Computed values

Crystal	Symmetry	System	Functional	Remark	Result
a shorted capacitor of polar (Pca21) Hf0.5Zr0.5O2 (001) between Ti-ended TiN(111) electrodes	-	8 cation planes thick, ordered alloy, rock-salt TiN strained to fit the film, abrupt single-domain model, polarization counted from cubic fluorite, polarized from bottom to top, with one O vacancy in the outermost layer at the top interface, one per 79 Å², neutral cell, planes counted from the interface that the polarization points away from	r2SCAN+rVV10	not checked against measurements; the film became distorted at an interface	defect-induced band shift in cation layer 7 with respect to the Fermi level 0.30 eV; defect-induced band shift in cation layer 8 with respect to the Fermi level 0.21 eV
bromellite (BeO)	-	Be-vacancy-assisted migration of Be-site In, path: the lowest for long-range travel within one plane, charge -1	HSE06	a rival form or path lies close; not checked against measurements	lowest eigenvalue of the saddle-point elastic dipole tensor relative to the orientation-averaged ground state (positive for lattice expansion) -2.4 eV; intermediate principal component of the activation elastic dipole, saddle point minus orientation-averaged ground state (positive if it expands the crystal) 2.4 eV; largest principal value of the saddle-point elastic dipole tensor relative to the orientationally averaged ground-state dipole tensor (positive for lattice expansion) 12.6 eV
aqueous cleavage of the Si-O bond of SiF-O at a corner of the cage Si4O6, whose other corners bear H (a cluster model of SiO2) by water (helped by H3PO4)	-	with 3 extra explicit water molecules and 1 M etchant, via an associative route	ωB97M-V/C-PCM//B3LYP-D4	this method missed its lab check; the change with temperature is unreliable	log10(k_Eyring/s⁻¹) per bond at 80 °C with 1 mol/L etchant 3.4; log10(k_Eyring/s⁻¹) per bond at 160 °C with 1 mol/L etchant 3.1
thermal Cu(hfac)(cod)/O₂ ALD process for Cu on Cu(111)	-	doses: 10 Pa for 2 s then 100 Pa for 10 s, with 5 s purges, cod: 1,5-cyclooctadiene, hfac: hexafluoroacetylacetonate	a mean-field microkinetic model on r2SCAN+rVV10//rev-vdW-DF2 (worse than guessing on published processes)	this model missed its lab check; the growth of metal is probably false, as such processes give oxides; the precursor already loosens a ligand as it lands; the model has no sink for the precursor's carbon, so any that stays limits growth; saturation is unsure, as dense layers rebuild the surface; no growth of Cu, with solid C favoured; that may be false, as this functional puts deposition too far uphill	net Cu GPC at 100 °C 0.00 atoms/nm²; net Cu GPC at 200 °C 0.00 atoms/nm²
zinc-blende GaAs	F-43m	Ga on As's site next to Si on As's site, in its lowest form at each charge	HSE06	the spin is unsure	defect relaxation volume in charge state +1 at EF = E_VBM 9.6 Å3; trace of the relaxation volume tensor for q = +1, EF at the CBM 28.4 Å3; (dE_f/dε_∥)_min over orientations, (001) biaxial strain, tension positive, q = +1, EF = E_VBM -63 meV/%; biaxial strain coefficient of the defect formation energy ((001) plane, tensile positive), highest value over all orientations, charge state +1, Fermi energy at the valence-band edge -24 meV/%; minimum ∂E_form/∂ε over orientations, uniaxial tension along [110] with lateral relaxation, charge state +1, Fermi level at Ev -40 meV/%; formation energy change per unit tensile strain under [110] uniaxial stress, highest value over orientations, q = +1, EF at the valence band maximum 14 meV/%
gaseous GeMe3Br	-	name: bromotrimethylgermane	binary-encounter-Bethe (BEB) theory on G0W0 levels//ωB97X-D3(BJ)	this method missed its lab check	peak electron-impact total ionization cross section (TICS) 17.7 Å²
(110)-oriented ZnF₂ surface	-	ligand transfer F* + AlCl(CH3)2 → CH3* + AlFCl(CH3), which hands CH3 to a top Zn atom (originally bonded to 5 F; already with 1 CH3 in place of as many F), simulation cell with a 1.65 nm² cross-section parallel to the surface	RPBE//r2SCAN+rVV10	r2SCAN+rVV10 missed its lab check on barriers; a higher saddle may lie on the way; a lower path may exist; other bonds change too; the barrier may be largely the molecule's release from another site; the ligand ends on another atom	overall energy barrier, desorption included (largest energy rise from any state to any later state) 1.82 eV
cubic Y₂O₃	-	Zn_Y center, charge -2, spin 1/2, on the Y site with 6 O at a mean 2.28 Å, about C1 symmetry, nucleus: Zn with 3 O at 2.00 to 2.07 Å, part of the defect and with the most spin	r2SCAN on HSE06 geometries	this charge is never the stable one	⁶⁷Zn electric quadrupole coupling e²qQ/h 27.0 MHz; net unpaired spin inside the atomic Voronoi polyhedron 0.338 electrons
polar orthorhombic HfO₂	Pca2₁	Sc_Hf–Ta_Hf complex, charge +1, spin 1/2, about C1 symmetry, nucleus: O with 1 Sc at 2.15 Å and 2 Hf at 2.24 Å, with the most spin	PBEsol on HSE06 geometries	the electron may be partly the host's own	isotropic part of the ¹⁷O hyperfine tensor -21.8 MHz; anisotropic ¹⁷O hyperfine coupling constant b (A∥ = a + 2b) -80.3 MHz; ¹⁷O NQCC -8.00 MHz; net unpaired spin inside the atomic Voronoi polyhedron 0.541 electrons
Al(CH₃CH(CH₂)CH₃)F₂ adsorbate on the Al-terminated ZrAl₃(110) surface (D0₂₃ structure)	-	-	RPBE//rev-vdW-DF2	the same calculation in rev-vdW-DF2 missed its lab check on binding energies	ΔG_ads (harmonic approximation, 200 °C, 10 Pa) 0.12 eV; ΔG_ads (harmonic approximation, 300 °C, 10 Pa) 0.41 eV; ΔG_ads (harmonic approximation, 400 °C, 10 Pa) 0.69 eV
(111) face of bare iridium	-	ordered monolayer of the alcohol C8H18O (R-OH → RO* + ½ H2, R = octyl), Γ = 4.49 molecules nm⁻², 2/cell	BEEF-vdW on rev-vdW-DF2 geometries	this kind of calculation missed its lab check; such changes were mostly too negative	work function change upon coating -0.88 eV
amorphous phase of In-Ga-Zn-O with 2:1:3 cation stoichiometry	-	hydroxyl's H at interstitial H (charge -1; with two electrons trapped on metals)	LAK on r2SCAN geometries	such values missed their lab check, which had only other elements; a learned potential made the glass; most sites may ionize in a larger cell; some sites aren't minima in HSE06; most sites include a lasting rearrangement of the glass; most sites are probably less stable than at charge +1	mean abs(C_Q) of ²H over 4 sites where the attached O is coordinated by 3 Zn 0.202 MHz
Hf(MeCp)2 adsorbed on Hf/N-terminated HfN(100)	-	-	RPBE//rev-vdW-DF2	the same calculation in rev-vdW-DF2 missed its lab check	ΔEf (vs. Hf(s), CH₄(g), H₂(g)) 13.56 eV
splitting of adsorbed Al(C2H5)2Cp into adsorbed Al(C₂H₅)₂ and adsorbed cyclopentadienyl on Al/Ir-terminated IrAl(110)	-	-	harmonic transition-state theory on RPBE//rev-vdW-DF2	an adsorbate's ring lies on the surface, and has nearly left its metal	200 °C forward rate constant, log10(k/s⁻¹) 10.6; 300 °C forward rate constant, log10(k/s⁻¹) 11.4; 400 °C forward rate constant, log10(k/s⁻¹) 12.0
amorphous In-Ga-O with In:Ga = 2:1	-	O atom (bonded to 3 In; 3.27 Å from the defect) at interstitial H (charge -1; as H on metal; nearest metals Ga at 1.6 Å, In at 2.1 Å, In at 2.6 Å, In at 3.2 Å and In at 3.5 Å)	LAK on r2SCAN geometries	such values missed their lab check; a learned potential made the glass; usually not the lowest form at this charge	¹⁷O quadrupolar coupling constant C_Q 4.39 MHz
aqueous conversion of [WO2(C2H4NO2)(OH)2]⁻ (distorted octahedral, singlet, ligand bound by 1 O on N and 1 carbonyl O, protonated at amide N) to [WO3(C2H4NO2)]⁻ (trigonal bipyramidal, singlet, ligand bound by 1 O on N and 1 carbonyl O, protonated at amide N)	-	balanced by liquid water; ligand, in any protonation state: acetohydroxamate	r2SCAN-D4/SMD//B3LYP-D4 with no outer waters	not checked against measurements	standard Gibbs energy change at 25 °C 3.4 kJ mol⁻¹
BN	F-43m	O on N's site next to interstitial H, charge 0, C3v symmetry, atom: the defect's O, with 3 B as neighbours	r2SCAN	-	Einstein wavenumber ν̃_E in the stiffest direction with the remaining atoms held fixed 694 cm^-1; Einstein-oscillator wavenumber ν̃_E for one atom vibrating along its second-stiffest axis in an otherwise rigid lattice 684 cm^-1; lowest vibrational wavenumber from the single-atom partial Hessian (all other atoms frozen) 597 cm^-1
gas-phase reaction Ga(iPr-amd) + H2O → Ga(OH) + HiPr-amd	-	iPr-amd: N,N'-diisopropylacetamidinato	transition-state theory on CCSD(T)//PBE0-D3(BJ)	not checked against measurements; the saddle lies below the separated products; the reactants first form a complex; the barrier from the reactants' complex may be much higher	decadic logarithm of the rate per molecule (s⁻¹) at T = 200 °C with 100 Pa of the co-reactant 2.7; decadic logarithm of the rate per molecule (s⁻¹) at T = 300 °C with 100 Pa of the co-reactant 2.5; decadic logarithm of the rate per molecule (s⁻¹) at T = 400 °C with 100 Pa of the co-reactant 2.4
substitutional Cl at the O site in a-InGaZnO with In:Ga:Zn = 1:1:2	-	O site originally coordinated by two Zn (1.94, 2.00 Å), one In (2.12 Å) and one Ga (2.14 Å)	HSE06 (relaxed in HSE06)	a learned potential made the glass; not checked against measurements; one site in one model; includes a lasting rearrangement of the glass	energy of the oxygen vacancy filling reaction with half a molecule of Cl₂ (defect charge 0 unfilled and +1 filled, Fermi level at the conduction band minimum, negative if favoured) -1.89 eV; energy of the oxygen vacancy filling reaction with half a molecule of Cl₂ (defect charge +2 unfilled and +1 filled, Fermi level at the conduction band minimum, negative if favoured) -3.09 eV
amorphous Ga-Zn-O with Ga:Zn = 5:1	-	Ga atom (bonded to 4 O; 3.22 Å from the defect) at interstitial H (charge -1; as H on metal; nearest metals Ga at 1.6 Å, Ga at 2.7 Å, Ga at 3.2 Å, Ga at 3.2 Å and Zn at 3.4 Å)	LAK on r2SCAN geometries	such values missed their lab check; a learned potential made the glass; usually not the lowest form at this charge; includes a lasting rearrangement of the glass	⁷¹Ga NMR quadrupolar coupling parameter C_Q 13.4 MHz
amorphous In-Ga-Zn oxide (In:Ga:Zn = 3:2:1)	-	In atom (bonded to 6 O; 3.83 Å from the defect) at interstitial H (charge -1; as H on metal; nearest metals Ga at 1.5 Å, In at 2.3 Å, Ga at 3.4 Å, Ga at 3.7 Å and Zn at 3.8 Å)	LAK on r2SCAN geometries	such values missed their lab check, which had only other elements; a learned potential made the glass; usually not the lowest form at this charge; includes a lasting rearrangement of the glass	C_Q(¹¹⁵In) 394 MHz
Mo	Im-3m	B-F pair (interstitial B and F off-centre on a vacant Mo site), 108-site supercell, 3.09 Å apart, sharing 2 host neighbours, B beside 6 Mo, F beside 5 Mo	r2SCAN	not checked against measurements; may include binding to the vacancy beside F; the interaction reaches far, so further shells and periodic images may matter	binding energy of the complex (positive if association is favoured) 0.202 eV
Si(001)-(2×1) with no spectator adsorbates around the reaction site	-	reaction Ga(CH3)2* → GaCH3* + CH3* (decomposition of an adsorbed fragment; the group's CH3 moves to a surface Si atom that is three or more bonds from its site, and its Ga atom bonds to a surface Si atom that is two bonds from its site) at the two atoms of one dimer (Si-Ga(CH3)2 and Si-CH3), cell cross-section 2.36 nm² parallel to the surface	transition-state theory on rev-vdW-DF2//r2SCAN+rVV10	r2SCAN+rVV10 missed its lab check on barriers; a state with two lone dangling bonds may have a lower, spin-polarized form; the reference surface relaxed to a lower form	log10 of the rate constant in s⁻¹ at 400 °C 10.8; log10 of the rate constant in s⁻¹ at 600 °C 11.1; log10 of the rate constant in s⁻¹ at 800 °C 11.3; log10 of the rate constant in s⁻¹ at 1000 °C 11.4
aminosilane (CH3)3Si-N(CH3)2 on an otherwise adsorbate-free Re(0001) facet	-	molecularly adsorbed at 0.95 per nm²	rev-vdW-DF2	-	shortest bond length between an N atom of the adsorbate and an Re atom of the surface 2.45 Å